Computed values

GGA-PBEsol run on BaIrGa₂ in P6₃/mmc, No. 194, (10-10) facet, 11.1-Å-thick slab finished: work function = 3.2 eV
GGA-PBEsol run on CrRh₂ in I4/mmm, No. 139, (110) facet, 9.4-Å-thick slab finished: work function = 4.9 eV
DFT-LDA run on NiCu₂Al in R3m, No. 160, (11-20) facet, 7.9-Å-thick slab finished: work function = 4.3 eV
mBEEF run on LaCu₂GaGe in P4/nmm, No. 129, (100) facet, 8.4-Å-thick slab finished: work function = 4.1 eV
HSE run on ScPtAgZn, (110) film, about 9 Å thick, with Au for the outermost Ag finished: work function = 4.2 eV
HSE run on AuAg₄ in I4/m, No. 87, (110) facet, 9.1-Å-thick slab finished: work function = 4.1 eV
GGA-PBEsol run on Ca₂RhN₂ in I4/mmm, No. 139, (001) facet, 6.1-Å-thick slab finished: work function = 2.6 eV
vdW-DF-cx run on HfIrCoAl in F-43m, No. 216, (110) facet, 4.3-Å-thick slab finished: work function = 3.9 eV
HSE run on Sc₄ZrAg in P4/mmm, No. 123, (110) facet, 9.0-Å-thick slab finished: work function = 2.9 eV
DFT-LDA run on CoPtNi3 in R3m, (11-20) surface, 3.9 Å film finished: work function = 4.7 eV
GGA-PBEsol run on Ti₆CuTe₂, film, in (10-10) orientation,, ca. 12 Å thick, in the ordered crystal's own setting, outermost Ti sites occupied by V finished: work function = 3.7 eV
HSE run on Au₃Ge₂ in P-1, No. 2, (010) facet, 10.5-Å-thick slab finished: work function = 4.6 eV
HSE06+D3(BJ) run on W2ReS3Se3 in Cm, sheet, 2 layers (remark: doubtful) finished: work function = 3.7 eV
HSE run on Zr₂Ga in P6₃/mmc, No. 194, (11-20) facet, 9.6-Å-thick slab finished: work function = 4.0 eV
r²SCAN run on EuIrSn2 in Cmcm, (001) surface, 11.2 Å film finished: work function = 4.0 eV
GGA-PBEsol run on In3Se2 in Fdd2, (100) surface, 9.1 Å film finished: work function = 4.4 eV